r2SCAN gives V4GeC2S (P-6m2) a modulus of rigidity of 113 GPa, a Young's modulus of 286 GPa, a Poisson's coefficient ν of 0.26, a D_calc of 6.02 g/cm^3, a hydrostatic bulk modulus of 199 GPa and a universal elastic anisotropy index of 0.44.
r2SCAN gives ScZrCSe (P63mc) a modulus of rigidity of 103 GPa, a Young's modulus of 248 GPa, a Poisson's coefficient ν of 0.21, a D_calc of 5.75 g/cm^3, a hydrostatic bulk modulus of 141 GPa and a universal elastic anisotropy index of 0.01.
r2SCAN+rVV10 predicts that yttrium magnesium telluride (Y2MgTe4) (#12) has a modulus of rigidity of 22.0 GPa, a Young's modulus of 55.7 GPa, a Poisson's coefficient ν of 0.27, a D_calc of 5.28 g/cm^3, a hydrostatic bulk modulus of 39.6 GPa and a universal elastic anisotropy index of 0.51.
r2SCAN gives intermetallic LaAg4Al (#65) a modulus of rigidity of 35.1 GPa, a Young's modulus of 92.9 GPa, a Poisson's coefficient ν of 0.32, a D_calc of 8.01 g/cm^3, a hydrostatic bulk modulus of 87.1 GPa and a universal elastic anisotropy index of 0.05.
r2SCAN predicts that Mn2CoPtN (P4/mmm) has a modulus of rigidity of 86.7 GPa, a Young's modulus of 222 GPa, a Poisson's coefficient ν of 0.28, a D_calc of 10.5 g/cm^3, a hydrostatic bulk modulus of 165 GPa and a universal elastic anisotropy index of 0.16.
r2SCAN gives calcium nickel aluminum silicide (Ca2Ni4AlSi3) (#115) a modulus of rigidity of 51.0 GPa, a Young's modulus of 133 GPa, a Poisson's coefficient ν of 0.31, a D_calc of 4.63 g/cm^3, a hydrostatic bulk modulus of 116 GPa and a universal elastic anisotropy index of 0.49.
r2SCAN gives copper(II) hexafluorozirconate (#2) a modulus of rigidity of 18.8 GPa, a Young's modulus of 39.4 GPa, a Poisson's coefficient ν of 0.05, a D_calc of 3.90 g/cm^3, a hydrostatic bulk modulus of 9.4 GPa and a universal elastic anisotropy index of 4.4.
r2SCAN predicts that intermetallic Nb5Cr (#65) has a modulus of rigidity of 50.4 GPa, a Young's modulus of 136 GPa, a Poisson's coefficient ν of 0.35, a D_calc of 8.29 g/cm^3, a hydrostatic bulk modulus of 151 GPa and a universal elastic anisotropy index of 0.36.
r2SCAN gives calcium yttrium arsenide (Ca3YAs3) (#198) a modulus of rigidity of 34.6 GPa, a Young's modulus of 85.8 GPa, a Poisson's coefficient ν of 0.24, a D_calc of 4.13 g/cm^3, a hydrostatic bulk modulus of 54.6 GPa and a universal elastic anisotropy index of 0.28.
r2SCAN+rVV10 gives calcium scandium antimonide (Ca2Sc3Sb4) (#14) a modulus of rigidity of 38.0 GPa, a Young's modulus of 94.5 GPa, a Poisson's coefficient ν of 0.24, a D_calc of 5.04 g/cm^3, a hydrostatic bulk modulus of 60.6 GPa and a universal elastic anisotropy index of 0.18.
r2SCAN+rVV10 predicts that Ba5Sb3O (I4/mcm) has a modulus of rigidity of 21.5 GPa, a Young's modulus of 52.2 GPa, a Poisson's coefficient ν of 0.22, a D_calc of 5.35 g/cm^3, a hydrostatic bulk modulus of 30.7 GPa and a universal elastic anisotropy index of 0.30.
r2SCAN gives strontium magnesium gallium germanide (SrMg2GaGe) (#107) a modulus of rigidity of 40.1 GPa, a Young's modulus of 94.4 GPa, a Poisson's coefficient ν of 0.18, a D_calc of 3.93 g/cm^3, a hydrostatic bulk modulus of 48.8 GPa and a universal elastic anisotropy index of 0.11.
r2SCAN predicts that intermetallic NbV2Ga (#123) has a modulus of rigidity of 83.5 GPa, a Young's modulus of 208 GPa, a Poisson's coefficient ν of 0.25, a D_calc of 7.23 g/cm^3, a hydrostatic bulk modulus of 138 GPa and a universal elastic anisotropy index of 0.65.
r2SCAN gives ZnGa3ON3 (P1) a modulus of rigidity of 84.3 GPa, a Young's modulus of 217 GPa, a Poisson's coefficient ν of 0.29, a D_calc of 5.95 g/cm^3, a hydrostatic bulk modulus of 168 GPa and a universal elastic anisotropy index of 0.12.
r2SCAN predicts that intermetallic Mn2Zn5 (#15) has a modulus of rigidity of 44.0 GPa, a Young's modulus of 114 GPa, a Poisson's coefficient ν of 0.29, a D_calc of 7.33 g/cm^3, a hydrostatic bulk modulus of 90.7 GPa and a universal elastic anisotropy index of 0.22.
r2SCAN predicts that Sr3In2O5F2 (#139) has a modulus of rigidity of 35.5 GPa, a Young's modulus of 96.3 GPa, a Poisson's coefficient ν of 0.35, a D_calc of 5.47 g/cm^3, a hydrostatic bulk modulus of 110 GPa and a universal elastic anisotropy index of 0.63.
r2SCAN predicts that cesium potassium thallium fluoride (Cs2KTlF6) (#225) has a modulus of rigidity of 16.0 GPa, a Young's modulus of 41.6 GPa, a Poisson's coefficient ν of 0.30, a D_calc of 4.99 g/cm^3, a hydrostatic bulk modulus of 35.4 GPa and a universal elastic anisotropy index of 1.2.
r2SCAN+U gives GaCr(BO3)2 (#148) a modulus of rigidity of 122 GPa, a Young's modulus of 308 GPa, a Poisson's coefficient ν of 0.26, a D_calc of 4.61 g/cm^3, a hydrostatic bulk modulus of 208 GPa and a universal elastic anisotropy index of 0.58.
r2SCAN gives ordered LaRh2Ga1.5Al0.5 (#115) a modulus of rigidity of 34.1 GPa, a Young's modulus of 93.8 GPa, a Poisson's coefficient ν of 0.37, a D_calc of 8.17 g/cm^3, a hydrostatic bulk modulus of 124 GPa and a universal elastic anisotropy index of 0.05.
r2SCAN+rVV10 gives ReH7C2O5 (#2) a modulus of rigidity of 10.6 GPa, a Young's modulus of 26.9 GPa, a Poisson's coefficient ν of 0.27, a D_calc of 3.70 g/cm^3, a hydrostatic bulk modulus of 19.2 GPa and a universal elastic anisotropy index of 0.82.
r2SCAN+rVV10 predicts that barium tantalum selenide (BaTa3Se6) (#193) has a modulus of rigidity of 33.5 GPa, a Young's modulus of 84.5 GPa, a Poisson's coefficient ν of 0.26, a D_calc of 7.41 g/cm^3, a hydrostatic bulk modulus of 57.9 GPa and a universal elastic anisotropy index of 0.95.
r2SCAN+rVV10 gives C24H30Cd2N2O10 (P-1) a modulus of rigidity of 8.0 GPa, a Young's modulus of 21.2 GPa, a Poisson's coefficient ν of 0.32, a D_calc of 2.02 g/cm^3, a hydrostatic bulk modulus of 18.1 GPa and a universal elastic anisotropy index of 1.2.
r2SCAN gives silver platinum gold oxide (AgPtAuO4) (#74) a modulus of rigidity of 19.2 GPa, a Young's modulus of 54.7 GPa, a Poisson's coefficient ν of 0.42, a D_calc of 9.82 g/cm^3, a hydrostatic bulk modulus of 118 GPa and a universal elastic anisotropy index of 6.3.
r2SCAN+rVV10 predicts that KNb2Cl11 (P-1) has a modulus of rigidity of 5.3 GPa, a Young's modulus of 13.9 GPa, a Poisson's coefficient ν of 0.32, a D_calc of 2.76 g/cm^3, a hydrostatic bulk modulus of 12.9 GPa and a universal elastic anisotropy index of 3.6.